First-principles data

DFT-LDA run on SnGe₉Si₂ (P-4m2), In substitutional on Sn, 1 of 4 replaced (remark: doubtful: it includes the strain energy of another functional's geometry) finished: substitution energy E_sub = 0.13 eV
SevenNet-0 (machine-learned potential) run on Pb4Ti2ZrSnO12 (Fmm2) finished: formation energy = -2.15 eV atom⁻¹
HSE run on TiV₂Ir(110) surface (F-43m), 8.5 Å thick (remark: doubtful: it includes the strain energy of another functional's geometry) finished: surface energy per unit area = 2.82 J/m2
r²SCAN run on In₃AlN₂As₂(010) surface (Cm), 7.3 Å thick finished: mean nearest-neighbour distance = 2.141 Å, separation of the film's two opposite outermost atomic planes = 6.944 Å, min. internuclear distance = 1.818 Å